formula & system & functional & remark & result \\
\hline
Ge-H bond oxidation by H$_{2}$O$_{2}$ in water (SiGe cluster model Ge(SiH$_{3}$)(OH)$_{2}$-H) & 3 extra explicit H2O, [etchant] = 1 M, multistep oxidation pathway & r²SCAN-D4/SMD//B3LYP-D4 & this method missed its lab check; ωB97M-V's barriers for Ge and SiGe are far above those from measured etch rates & effective activation Gibbs energy at 25 °C (maximum rise above the lowest preceding minimum, reactants included) 102.8 kJ mol⁻¹; per-bond log10 TST rate (rate in s⁻¹) for 1 M etchant at T = 25 °C -5.2 \\
Si–O bond cleavage in Si(OSiH$_{3}$)$_{3}$-OSiH$_{3}$ (SiO$_{2}$ cluster model) by OH⁻ and N(CH$_{3}$)$_{4}$⁺ in aqueous solution & extra explicit H2O: 3, etchant: 1 mol/L, preassociated, mechanism: associative & LC-ωPBE-D3(BJ)/SMD//B3LYP-D4 & this method missed its lab check & effective activation Gibbs energy at 25 °C (maximum rise above the lowest preceding minimum, reactants included) 53.2 kJ mol⁻¹; log10(k$_{Eyring}$/s⁻¹) per bond at 25 °C with 1 mol/L pre-associated etchant 3.5 \\
aqueous Ge-Ge bond cleavage of Ge(OH)-Ge by OH⁻, ten-atom germanium cage capped with H, corner site, as on the (111) face (cluster model) & 3 extra explicit H2O, [etchant] = 1 M, direct route, no adduct & r²SCAN-D4/SMD//B3LYP-D4 & this method missed its lab check; ωB97M-V's barriers for Ge and SiGe are far above those from measured etch rates & effective activation Gibbs energy at 25 °C (maximum rise above the lowest preceding minimum, reactants included) 76.2 kJ mol⁻¹; per-bond log10 TST rate (rate in s⁻¹) for 1 M etchant at T = 25 °C -0.6 \\
the aqueous oxidation of the Ge-Si bond of GeH(SiH3)2-SiH3 (a cluster model of SiGe) by H2O2 with F⁻ & 3 further explicit waters, etchant at 1 mol/L, its parts already together, a second alternative to the lowest path found, multistep oxidation & ωB97M-V/SMD//B3LYP-D4 & this method missed its lab check; ωB97M-V's barriers for Ge and SiGe are far above those from measured etch rates & effective activation Gibbs energy at 25 °C (maximum rise above the lowest preceding minimum, reactants included) 94.2 kJ mol⁻¹ \\
aqueous Si-Ge scission with HF as the etching species (Si(GeH$_{3}$)(SiH$_{3}$)(OH)-GeH$_{3}$ cluster for SiGe) & associative attack at 1 molar etchant, with 3 more water molecules included explicitly & ωB97M-V/C-PCM//B3LYP-D4 & this method missed its lab check; ωB97M-V's barriers for Ge and SiGe are far above those from measured etch rates & effective activation Gibbs energy at 25 °C (maximum rise above the lowest preceding minimum, reactants included) 85.8 kJ mol⁻¹; per-bond log10 TST rate (rate in s⁻¹) for 1 M etchant at T = 25 °C -2.2 \\
SiH(CH$_{3}$)$_{2}$-OSiH$_{3}$ (a model compound for silanized oxides or low-k films) undergoing Si–O cleavage by OH⁻ in aqueous medium & associative attack at 1 molar etchant, with 3 more water molecules included explicitly & ωB97M-V/C-PCM//B3LYP-D4 & this method missed its lab check & effective activation Gibbs energy at 25 °C (maximum rise above the lowest preceding minimum, reactants included) 53.8 kJ mol⁻¹; per-bond log10 TST rate (rate in s⁻¹) for 1 M etchant at T = 25 °C 3.4 \\
oxidation of the Si-Si bond in the silicon cluster model SiH(SiH$_{3}$)F-SiH$_{3}$ by aqueous H$_{2}$O$_{2}$/NH$_{3}$ & multi-step oxidation pathway, 3 extra explicit waters, 1 mol L⁻¹ pre-associated etchant & ωB97M-V/C-PCM//B3LYP-D4 & this method missed its lab check & effective activation Gibbs energy at 25 °C (maximum rise above the lowest preceding minimum, reactants included) 41.7 kJ mol⁻¹; log10(k$_{Eyring}$/s⁻¹) per bond at 25 °C with 1 mol/L pre-associated etchant 5.5 \\
aqueous cleavage of the Ge-O bond of Ge(GeH3)2(OH)-OGeH3 (a cluster model of germanium's native oxide) by H2O2 (keeping its O-O bond) & associative attack at 1 molar etchant, with 3 more water molecules included explicitly & PBE0-D3(BJ)/SMD//B3LYP-D4 & this method missed its lab check & effective activation Gibbs energy at 25 °C (maximum rise above the lowest preceding minimum, reactants included) 83.9 kJ mol⁻¹; per-bond log10 TST rate (rate in s⁻¹) for 1 M etchant at T = 25 °C -1.9 \\
Si-H bond cleavage in Si(OH)$_{3}$-H by HF in the presence of H$_{3}$O⁺ in water & extra explicit H2O: 3, etchant: 1 mol/L, preassociated, mechanism: associative & ωB97M-V/SMD//B3LYP-D4 & this method missed its lab check & effective activation Gibbs energy at 25 °C (maximum rise above the lowest preceding minimum, reactants included) 72.9 kJ mol⁻¹; log10(k$_{Eyring}$/s⁻¹) per bond at 25 °C with 1 mol/L pre-associated etchant 0.0 \\
the aqueous cleavage of the Si-Si bond of Si(SiH3)(OH)2-SiH3 (a cluster model of silicon) by OH⁻ & 4 further explicit waters, etchant at 1 mol/L, associative path & ωB97M-V/C-PCM//B3LYP-D4 & this method missed its lab check & effective activation Gibbs energy at 25 °C (maximum rise above the lowest preceding minimum, reactants included) 50.1 kJ mol⁻¹; per-bond log10 TST rate (rate in s⁻¹) for 1 M etchant at T = 25 °C 4.0 \\
aqueous cleavage of the Ti-N bond of Ti(NH2)3-NHTi(NH2)3 (a cluster model of a nitrogen-rich nitride of Ti) by HO2⁻ (keeping its O-O bond) & extra explicit waters: 3, etchant: 1 M, path: new group binds to the metal first & r²SCAN-D4/SMD//B3LYP-D4 & this method missed its lab check; the metal has fewer neighbors than in many solids, so may react far more easily than its film; the metal may hold too few waters; ωB97M-V's barriers on metals are below measured ones; forms with a further bridge, which can be much lower, were left out & effective activation Gibbs energy at 25 °C (maximum rise above the lowest preceding minimum, reactants included) 38.4 kJ mol⁻¹; per-bond log10 TST rate (rate in s⁻¹) for 1 M etchant at T = 25 °C 6.1 \\
cleavage of the Ti–O bond by aqueous F⁻ in the Ti(OH)$_{3}$-OTi(OH)$_{3}$ cluster model of TiO$_{2}$ & extra explicit waters: 2, etchant: 1 M, path: new group binds to the metal first & PBE0-D3(BJ)/SMD//B3LYP-D4 & this method missed its lab check; the metal has fewer neighbors than in many solids, so may react far more easily than its film; the metal may hold too few waters; ωB97M-V's barriers on metals are below measured ones; forms with a further bridge, which can be much lower, were left out & effective activation Gibbs energy at 25 °C (maximum rise above the lowest preceding minimum, reactants included) 37.8 kJ mol⁻¹; per-bond log10 TST rate (rate in s⁻¹) for 1 M etchant at T = 25 °C 6.2 \\